DFT results

According to LDA, Co₃Fe₄Pd (Im3̄m) ([001], [110] shear strain component = +2.4%) has a net magnetic moment μ of 2.1 μB per atom.
At the r²SCAN level, CoO₄RbSi (Pnma) shows a net magnetic moment μ of 0.0 μB per atom.
At the PBE level, Co₈Fe₃Pd (P2/m) shows a net magnetic moment μ of 1.7 μB per atom.
At the r²SCAN level, maricite-type AgMnO₄V shows a net magnetic moment μ of 0.0 μB per atom.